DFT results

formula & case & functional & remark & result \\
\hline
amorphous SiO$_2$ surface with an OH density of 4.1 nm⁻² & reaction Co(CO)3(NO) → Co(CO)2(NO)* + CO at a full inhibitor layer of (dimethylamino)trimethylsilane (bound by SiMe3(NMe2) + H* → SiC3H9* + C2H7N; 2.8 per nm²), less one molecule per cell,, lateral cell area 1.45 nm², under 10 Pa of gas & transition-state theory on HSE06-D3(BJ)//r2SCAN+rVV10 & not checked against measurements; from a constrained structure, not a true saddle; its electronic state is in doubt; one patch of a glass that a learned potential made; the slab has a lower form; with estimated vibrations & base-10 logarithm of the per-site net rate in s⁻¹ at 150 °C, assuming no competing reactions -9.3; base-10 logarithm of the per-site net rate in s⁻¹ at 250 °C, assuming no competing reactions -7.4; base-10 logarithm of the per-site net rate in s⁻¹ at 350 °C, assuming no competing reactions -6.1 \\
clean Ru(0001) & (cyclopentadienyl)tris(dimethylamido)hafnium adsorbed on a full inhibitor layer of benzenethiol (bound by PhSH → C6H5S* + ½ H2; 1.9 per nm²), 1.57 nm² supercell & optB88-vdW//r2SCAN+rVV10 & not checked against measurements & molecular adsorption energy (negative if bound) -1.03 eV \\
bare Cu(111) & reaction HfCl4 → HfCl3* + Cl* at a full inhibitor layer of 1-hexene (bound by BuCHCH2 → C6H11* + ½ H2; 2.7 per nm²), 1.48 nm² cell, gas at 10 Pa & transition-state theory on r2SCAN+rVV10 & not checked against measurements; the inhibitors move aside, over an unknown barrier; the product can fall back, so it assumes a further step that takes 1 s; the top may be a constrained point on the way into the layer; with estimated vibrations & base-10 logarithm of the per-site net rate in s⁻¹ at 150 °C, assuming no competing reactions -0.3; base-10 logarithm of the per-site net rate in s⁻¹ at 250 °C, assuming no competing reactions -2.5; base-10 logarithm of the per-site net rate in s⁻¹ at 350 °C, assuming no competing reactions -4.1 \\
TiN(111), with a full layer of O in the places of the next N, and H on one O in three, carrying the product of O-H* + CoCp2 → O-Co(C5H5)* + CpH & reaction Co(C5H5)* + H2 → CoH(C5H5)* + H* (with that H on an atom that held the fragment), 0.93 nm² cell, gas at 10 Pa & transition-state theory on rev-vdW-DF2//r2SCAN+rVV10 & not checked against measurements; the precursor's own reaction is doubtful; the reference surface isn't in its lowest form; with estimated vibrations & log k (base 10, k in s⁻¹) for the surface reaction from the adsorbed state at 250 °C 4.2 \\
hydroxylated monoclinic HfO2(-111), with 2.3 terminal OH and 2.3 bridging OH per nm² & reaction [C4H9S]* + MoO2Cl2 → Cl* + [C4H9S]MoO2Cl* at a full inhibitor layer of butanethiol (bound by BuSH + OH* → C4H9S* + H2O; 3.8 per nm²), less one molecule per cell,, 1.31 nm² cell, gas at 10 Pa & transition-state theory on rev-vdW-DF2//r2SCAN+rVV10 & not checked against measurements; from a constrained structure, not a true saddle; with estimated vibrations & E$_a$(from adsorbed state, 400 °C) in the Arrhenius rate law 0.91 eV; log k (base 10, k in s⁻¹) for the surface reaction from the adsorbed state at 400 °C 6.4; log10 of the gross forward rate per site in s⁻¹ at 400 °C, not corrected for the reverse reaction 4.0 \\
hydroxylated (0001) surface of hexagonal La$_2$O$_3$ with 10.0 OH groups per nm² & MoCl5 adsorbed on a full inhibitor layer of aniline (bound by aniline + OH* → C6H6N* + H2O; 3.3 per nm²), lateral cell area 1.20 nm², under 10 Pa of gas & transition-state theory on optB88-vdW//r2SCAN+rVV10 & not checked against measurements; the adsorbed precursor is ionized, so this holds only at about one per cell; the slab has a lower form; the surface has many forms, and lower ones may exist; with estimated vibrations & log10 of the fractional coverage of physisorbed or chemisorbed intact molecules in equilibrium with the gas at 400 °C, not counting reactions -5.4 \\
bare cubic TaN(100), distorted & reaction Ru(dmbd)(CO)3 → C9H9O3Ru* + H* (by C-H scission, with the H going to the surface's N; Ru(dmbd)(CO)3 = tricarbonyl(2,3-dimethylbutadiene)ruthenium), 1.54 nm² supercell & r2SCAN+rVV10 & a structure isn't fully relaxed; the ideal slab's distortion is peculiar to this cell & Bader partial charge on the reacting Ta atom in the transition-state structure 2.08 e; Bader partial charge on the reacting N atom in the transition-state structure -1.70 e; Bader partial charge on the reacting C atom in the transition-state structure -0.64 e; Bader partial charge on the reacting H atom in the transition-state structure 0.34 e \\
clean W(110) & reaction MoCl5 → MoCl4* + Cl* at a full inhibitor layer of imidazole (bound by imidazole → C3H3N2* + ½ H2; 6.1 per nm²), 1.48 nm² supercell & r2SCAN+rVV10 & the inhibitors move aside, over an unknown barrier & Bader partial charge on the reacting W atom in the transition-state structure 0.28 e; Bader partial charge on the reacting Mo atom in the transition-state structure 1.64 e; Bader partial charge on the reacting Cl atom in the transition-state structure -0.69 e \\
bare WC(0001) with W termination & reaction Hf(NMe2)4 → C8H23HfN4* + H* (by C-H scission; Hf(NMe2)4 = tetrakis(dimethylamido)hafnium) at a full inhibitor layer of (dimethylamino)trimethylsilane (bound by SiMe3(NMe2) → SiC4H12N* + CH3*; 1.1 per nm²), lateral cell area 0.88 nm², under 10 Pa of gas & transition-state theory on rev-vdW-DF2//r2SCAN+rVV10 & not checked against measurements; from a constrained structure, not a true saddle; other bonds change too; with estimated vibrations & log k$_b$ (base 10, backward reaction, s⁻¹) at 250 °C 4.5 \\
amorphous Si3N4 with 4.3 NH2 and 4.3 NH per nm², carrying the product of N-H* + MoCp2H2 → N-MoH2(C5H5)* + CpH & reaction MoH2(C5H5)* + H2 → MoH3(C5H5)* + H* (with that H on an atom that held the fragment), lateral cell area 1.16 nm², under 10 Pa of gas & transition-state theory on ωB97M-V//r2SCAN+rVV10 & not checked against measurements; its edge-sharing tetrahedra may be unusually reactive; one patch of a glass that a learned potential made; the slab has a lower form & log k$_b$ (base 10, backward reaction, s⁻¹) at 250 °C 6.4 \\
clean Ir(111) & reaction Ru(EtCp)2 → C14H17Ru* + H* (by C-H scission; Ru(EtCp)2 = bis(ethylcyclopentadienyl)ruthenium), 1.02 nm² supercell & optB88-vdW//r2SCAN+rVV10 & r2SCAN+rVV10 missed its lab check on barriers; a higher saddle may lie on the way; crowded by its periodic images & energy of the transition state with respect to the separated reactants -1.46 eV \\
clean Co(0001) & reaction CoCp2 → Co(C5H5)* + C5H5* (CoCp2 = bis(cyclopentadienyl)cobalt) at a full inhibitor layer of butanethiol (bound by BuSH → C4H9S* + ½ H2; 6.1 per nm²), 1.47 nm² supercell & optB88-vdW//r2SCAN+rVV10 & not checked against measurements; a surface atom is drawn up, over an unknown barrier; from a constrained structure, not a true saddle & energy of the transition state with respect to the separated reactants 4.13 eV; TS energy on the inhibited surface relative to that on the uninhibited surface, each at its best site 4.96 eV \\